compound & space group & system & functional & substitution energy [eV] \\
\hline
CuAsSe & Pnma, #62 & Ge_As, 1 in 8 & optPBE-vdW & -0.25 \\